According to DFT (r2SCAN), an In atom (bonded to 5 O; 3.23 Å from the defect) at an O vacancy (charge 0; the missing O was bonded to 1 In and 2 Zn; nearest metals Zn at 1.7 Å, Zn at 1.8 Å, In at 1.8 Å, In at 3.2 Å and Ga at 3.5 Å) in a-InGaZnO (In:Ga:Zn = 3:1:2) (remark: such values missed their lab check, which had only other elements; a learned potential made the glass) has a ¹¹⁵In quadrupolar coupling constant C_Q of -197 MHz and an asymmetry parameter of the nuclear quadrupole interaction of 0.43. According to r2SCAN+rVV10, ZrO2:Ba (Pca2₁, 6.25% cation-site substitution, 3.12% of O sites vacant for charge balance) (film orientation (001), biaxial strain -2%, one Zr30Ba2O62 SQS, switching path: uniform, via Pbcm, oxygen through the cation planes) has a mean anion travel with respect to the cation sublattice of 0.623 Å and an effective anion charge averaged over the switching path of -1.97 e. At the PBEsol on HSE06 geometries level, the complex formed by substitutional lanthanum on the aluminum site and substitutional germanium on the aluminum site in alpha-Al2O3 (R-3c) (charge +2, spin 1/2, about C1 symmetry, nucleus: O with 4 Al at 1.86 to 1.98 Å, 2.57 Å from the atom with the most spin) shows a Fermi contact hyperfine coupling a_iso of ¹⁷O of -2.44 MHz, an anisotropic ¹⁷O hyperfine coupling constant b (A∥ = a + 2b) of -7.15 MHz, an oxygen-17 quadrupole coupling constant (QCC) of 1.84 MHz and a N↑ − N↓ in the atom's Voronoi cell of 0.043 electrons. At the r2SCAN+rVV10 on r2SCAN geometries level, cleavage along a (001) plane doped with Nb at Mo sites in tetragonal MoSi2 (I4/mmm) (C11b structure, Nb sheet of 2.44 nm⁻² or 1 per 4 primitive surface cells, uncharged cell, fracture plane between atomic layers spaced 1.33 Å, Si outermost on each face) (remark: not checked against measurements) shows a change in the work of rigid separation from the pure host value, per niobium atom of -0.13 eV, a critical stress σc for rigid cleavage, estimated at the r²SCAN peak-stress opening of 35.6 GPa and a peak traction change Δσ_max/σ_max,0 relative to the pure crystal (estimated at the r²SCAN peak opening) of -2.1 %. At the DFT (r2SCAN) level, the 12 O atoms (those within 4 Å of the defect) at an O vacancy (charge 0; the missing O was bonded to 2 In, 1 Ga and 1 Zn; nearest metals In at 1.7 Å, Zn at 1.9 Å, Ga at 2.1 Å, In at 2.7 Å and Zn at 3.7 Å) in a-InGaZnO (In:Ga:Zn = 2:1:3) (remark: not checked against measurements; a learned potential made the glass) shows an average initial-state O 1s BE shift vs. the same atoms in the defect-free cell of 0.04 eV. At the HSE06 on r2SCAN geometries level, an O atom (bonded to 1 In, 1 Ga and 1 Zn; 2.67 Å from the defect) at an O vacancy with one H 3.5 Å away (charge -1; as H on metal; the missing O was bonded to 1 In and 2 Ga; the metals nearest to the vacant site are In at 1.5 Å, Ga at 1.7 Å, In at 2.6 Å, Ga at 2.9 Å and Ga at 3.2 Å) in amorphous In-Ga-Zn oxide (In:Ga:Zn = 1:2:1) (remark: such values missed their lab check; a learned potential made the glass; metals trap two of the electrons, and in HSE06 such forms are almost never as stable as charge +1) shows a ¹⁷O quadrupole coupling C_Q (eQV_zz/h) of 5.81 MHz. According to HSE06+D3(BJ)//r2SCAN+rVV10, Ta on 1L 1T-ZrS2 (one adsorbed atom) (remark: the same calculation in r2SCAN+rVV10 missed its lab check on metal adatoms) has a ΔE_ads from the free atom (negative = exothermic) of -5.823 eV. According to DFT (r2SCAN), the complex formed by substitutional titanium on the hafnium site and substitutional boron on the silicon site in tetragonal HfSiO4 (I41/amd) (charge -1, C2v symmetry, local vibrational mode: the 4th highest of 4, mostly of atoms other than the defect's B, in a phonon gap) (remark: its lab check passed, but had no case like this) has a harmonic vibrational frequency of 760 1/cm and an ω_harm (defect B: ¹¹B → ¹⁰B) of 761 1/cm. According to r2SCAN-D4//ωB97X-D3(BJ), the gas-phase dissociative ionization e⁻ + Co(CO)2(NO)(thf) → Co(CO)2(thf)⁺ + NO + 2 e⁻ (thf: tetrahydrofuran) (remark: not checked against measurements) has a thermodynamic energy threshold E_thr at 0 K of 8.59 eV. At the r2SCAN on HSE06 geometries level, the complex formed by substitutional zirconium on the hafnium site and substitutional indium on the hafnium site in baddeleyite-type HfO2 (charge 0, spin 1/2, about C1 symmetry, nucleus: In with 7 O at 2.09 to 2.49 Å, part of the defect, 2.49 Å from the atom with the most spin) (remark: the isotropic part lacks core polarization) shows a ¹¹⁵In isotropic hyperfine constant of -121 MHz and an anisotropic ¹¹⁵In hyperfine interaction constant b (A∥ = a + 2b) of 2.32 MHz. At the HSE06 on r2SCAN geometries level, an O atom (neighbours Ga at 1.89 Å (which has 5 O), Zn at 2.11 Å (4 O), In at 2.11 Å (4 O), Zn at 2.13 Å (4 O); 3.5 Å from the defect) at an O vacancy holding one H (charge 0; as H on metal; the missing O was bonded to 1 In, 1 Ga and 1 Zn; nearest metals Ga at 1.9 Å, Zn at 2.0 Å, In at 2.1 Å, In at 3.2 Å and In at 3.2 Å) in a-InGaZnO (In:Ga:Zn = 2:3:1) (remark: not checked against measurements; a learned potential made the glass; it may ionize in a larger cell; this form is never the stable one in HSE06) shows a ¹⁷O a_iso of -42.1 MHz, a principal value of A(¹⁷O) with the smallest magnitude of -32.0 MHz, an intermediate-magnitude principal value of the ¹⁷O hyperfine tensor of -32.3 MHz and a largest-magnitude principal value of the ¹⁷O hyperfine tensor of -61.9 MHz. According to harmonic transition-state theory on rev-vdW-DF2, the reaction SiCl2CH2CHCH2* → SiClCH2CHCH2* + Cl* on Ni/Si-terminated NiSi(010) (axes b < a < c) (remark: this method missed its lab check on barriers) has a log10(kf/s⁻¹) at 200 °C of 9.8, a log10(kf/s⁻¹) at 300 °C of 10.3, a log10(kf/s⁻¹) at 400 °C of 10.7 and a log10 kb (s⁻¹ per site, unit coverages) at 300 °C of 8.3. According to LAK on r2SCAN geometries, InSb (F-43m) with Be on 1.56% of the In sites (2.3×10²⁰ cm⁻³) (periodic array of neutral dopants, at the undoped r2SCAN+rVV10 lattice, no spin-orbit coupling) (remark: not checked against measurements) has a M_rms·V_cell for dopant scattering of holes (q = 0.42 Å⁻¹, states 0.18 eV from Ev) of 21 eV Å³. At the TASK level, an O vacancy with added H near the interface of SiO2 on the polar faces of GaN (1.4 Å into the amorphous SiO2 from interface 2, the N face, (000-1), of GaN against SiO2) (remark: one site in one model; the passivant doesn't stay bonded at the defect; a nearby site is lower; a lower state of another sort isn't counted; includes a wider rearrangement of the stack; the same calculation in HSE06 missed its lab check) shows a (+3/+1) charge transition level above the VBM of GaN of 1.33 eV. According to LAK on r2SCAN geometries, an In atom (neighbours O at 2.09, 2.13, 2.18 and 2.24 Å; H at 1.79 Å; nearest metal Ga at 2.99 Å; 1.79 Å from the defect) at an O vacancy holding two H (charge 0; as two H on metals; the missing O was bonded to 2 In, 1 Ga and 1 Zn; nearest metals In at 2.0 Å, Ga at 2.3 Å, Zn at 2.6 Å, In at 2.6 Å and Zn at 3.5 Å) in amorphous InGaZnO4 of low density (4.75 g/cm³) (remark: such values missed their lab check, which had only other elements; a learned potential made the glass; includes a lasting rearrangement of the glass) has a ¹¹⁵In quadrupolar coupling constant C_Q of -93 MHz and an asymmetry parameter of the nuclear quadrupole interaction of 0.86. According to rev-vdW-DF2//r2SCAN+rVV10, the reaction Mg* + 2 Cl* + dmpe(g) → Mg vacancy + MgCl2(dmpe)(g) (dmpe = 1,2-bis(dimethylphosphino)ethane) at a top Mg atom (originally bonded to 5 Cl) on MgCl2 (10-14) surface (cell area 1.56 nm²) (remark: not checked against measurements) has an overall ΔE per removed atom of 1.40 eV. According to PBE0-D4//rev-vdW-DF2, solid Os(C8H10O)(acac)2 (C8H10O has SMILES C1=CC2CC=CC(C1)O2) (molecular crystal, space group P-1, Z = 2 in the primitive cell, hypothetical structure based on the Ru analogue) (remark: the same calculation in rev-vdW-DF2 missed its lab check on differences between like compounds) has a vibrationless sublimation energy Δ_subE at 0 K of 129.0 kJ/mol, a subl. enthalpy (298 K) of 122.7 kJ/mol and a change in D4 dispersion energy on sublimation (static, gas minus crystal) of 141.6 kJ/mol. At the r2SCAN on r2SCAN+rVV10 geometries level, intact adsorbed MoO2Cl2 on ZnO(10-10) (wurtzite), fluorinated, 11.9 F per square nanometre (θ = 0.75 nm⁻²) (remark: the surface is metastable, as it has a lower form; partly dissociated, with a bond stretched by over 18%; at best metastable, as a reacted form is lower; a bond of the surface opens) shows a vacuum level (VL) shift due to the adsorbate, referenced to the adsorbate-free surface of -0.17 eV. At the RPBE//rev-vdW-DF2 level, the elementary step CH4* → CH3* + H* on the CH3-precovered (5.2 per nm²) Si-terminated NiSi2(111) surface (A = 1.15 nm²) (remark: not checked against measurements) shows a surface reaction energy ΔE, each adsorbate in its own cell of 0.35 eV. At the harmonic transition-state theory on RPBE//rev-vdW-DF2 level, the reaction Al(N(CH3)2)* → Al* + N(CH3)2* on Al/Cu-terminated θ-CuAl2(101) shows a log10(kf/s⁻¹) at 200 °C of 8.8, a log10(kf/s⁻¹) at 300 °C of 9.5, a log10(kf/s⁻¹) at 400 °C of 10.1 and a log10 kb (s⁻¹ per site, unit coverages) at 300 °C of 9.4. At the r2SCAN on HSE06 geometries level, the complex formed by substitutional tellurium and substitutional antimony in diamond cubic Si (Fd-3m) (charge 0, spin 1/2, about C3v symmetry, nucleus: Te with 3 Si at 2.56 to 2.57 Å and 1 Sb at 3.25 Å, part of the defect, 2.56 Å from the atom with the most spin) (remark: the cell is far too small for this state; the isotropic part lacks core polarization; in a test radical the isotropic part was over 25% off the all-electron value) shows an A_iso(¹²⁵Te) of -1854 MHz and an anisotropic ¹²⁵Te hyperfine constant b (A∥ = a + 2b) of -49.8 MHz. At the LAK ΔSCF on r2SCAN geometries level, an In atom (neighbours O at 2.15, 2.16, 2.26, 2.26, 2.29 and 2.35 Å; nearest metal In at 3.12 Å) in In-Zn-O in the amorphous phase (In:Zn at. ratio 2:1) (defect-free quenched configuration #5) (remark: not checked against measurements; a learned potential made the glass) shows a ΔEB(In 3d) with respect to the pristine-film In average of 0.19 eV. At the DFT-PBEsol level, Mo diffusion in bulk fcc Rh (remark: the same calculation in r2SCAN missed its lab check) shows a substitutional molybdenum energy relative to the most stable molybdenum state there of 0.00 eV and an energy of the Mo–vacancy complex on Rh sites above the most stable Mo configuration there of 1.97 eV. At the HSE06 ΔSCF on r2SCAN+rVV10 geometries level, a C atom (in C2H5S; bonded to 3 H and C) of reacted EtSH (split into C2H5S (on C) and H (on C)) on clean diamond(100) in the symmetric-dimer (2×1) structure (θ = 0.99 nm⁻²) (remark: its lab check passed, but had no case like this; other products may be lower) shows a C 1s binding energy (referenced to the vacuum level of the adsorbate-free surface, calibrated to one measured line) of 290.33 eV and a XPS chemical shift of C 1s from the substrate component of -0.67 eV. According to one-shot HSE06 on r2SCAN+rVV10 orbitals and geometries, a freestanding HfO2 membrane with (100) faces and 6 cation layers, derived from the polar oIII polymorph (Pca2_1) (polar axis ∥ c, uncapped, 1×2 cell, Hf-site Ca doping in the surface cation plane, 1 Ca and 1 O vacancy per 51 Å²) (remark: the same calculation in r2SCAN+rVV10 missed its lab check; the doped film is only metastable; the doped film is only metastable with the dopants in the middle; includes a rearrangement of a face with the dopants in the middle) has a Ca dopant segregation energy referenced to the mid-film position, negative for favorable segregation of -1.314 eV per Ca. At the r2SCAN+rVV10 level, NH2 adsorbed on α-cristobalite SiO2(101) with 4.9 OCH3 per nm² (coverage 0.61 per nm², intact) (remark: at best metastable, as a reacted form is lower in r2SCAN+rVV10) shows a net atoms-in-molecules (Bader) charge on the adsorbate of -0.01 e, a vacuum level shift upon adsorption of 0.36 eV and an absolute Hirshfeld spin moment of the adsorbate of 0.94 μ_B. At the r2SCAN with HSE06 band edges level, interstitial P in InAl3As4 (P-43m) (an ordered alloy) (remark: a lower state may be missing; such peaks were too low in GaN) shows a PL peak position for radiative hole capture by the -1 charge state of 0.98 eV. According to DFT (r2SCAN), a Zn atom (bonded to 3 O; to 4 O without the defect; 1.95 Å from the defect) at an O vacancy (charge 0; the missing O was bonded to 1 In and 3 Zn; nearest metals In at 1.8 Å, Zn at 1.9 Å, Zn at 2.1 Å, Zn at 2.7 Å and Zn at 3.7 Å) in a-InGaZnO (In:Ga:Zn = 5:1:6) (remark: not checked against measurements; a learned potential made the glass; with the core hole its sign may differ) has an initial-state zinc 1s core-electron binding energy minus its mean value in the film without defects of 0.79 eV and a Zn 1s binding energy shift without final-state effects, relative to the same atom in the absence of the defect of 0.83 eV. At the harmonic transition-state theory on RPBE//rev-vdW-DF2 level, the reaction Ti(N(CH3)2)2Cl2* → Ti(CH3NCH2)(N(CH3)2)Cl2* + H* on Al-terminated γ-TiAl(110) precovered with 6.6 H per nm² (A = 1.37 nm²) (remark: the layer has a lower arrangement that the search missed; counts from the reactant's rearranged layer; the top may be too high, as its layer is in a higher form than the reactant's; may be too fast, as any rise to the separated fragments isn't counted) shows a log₁₀ of the reaction probability per gas-surface collision at 300 °C, without blocking by the layer of -17.3. At the r2SCAN ΔSCF on r2SCAN+rVV10 geometries level, a C atom (bonded to O and 2 C) of intact adsorbed acetylacetone (enol) on bare GaN(10-10) (coverage 1.01 per nm²) (remark: not checked against measurements; at best metastable, as a reacted form is lower) shows an initial-state part of the C 1s shift (relative to C bonded to O and 2 C in gaseous Hacac, 1.25, 1.43 and 1.50 Å from its heavy neighbours) of 1.01 eV. According to DFT (r2SCAN), an O atom (bonded to 3 In; 3.72 Å from the defect) at an O vacancy (charge +2; the missing O was bonded to 2 In and 2 Ga; nearest metals Ga at 2.2 Å, Ga at 2.3 Å, In at 2.3 Å, In at 2.4 Å and Ga at 3.6 Å) in In-Ga-O in the amorphous phase (In:Ga at. ratio 3:1) (remark: such values missed their lab check; a learned potential made the glass) has a ¹⁷O quadrupole coupling C_Q (eQV_zz/h) of 5.67 MHz and an asymmetry parameter of the nuclear quadrupole interaction of 0.30. At the DFT (r2SCAN) level, an In atom (bonded to 6 O at 2.07 to 2.37 Å) in In-Zn-O in the amorphous phase (In:Zn at. ratio 1:3) (defect-free quenched configuration #6) (remark: such values missed their lab check, which had only other elements; a learned potential made the glass) shows a ¹¹⁵In quadrupolar coupling constant C_Q of -228 MHz and an asymmetry parameter of the nuclear quadrupole interaction of 0.83.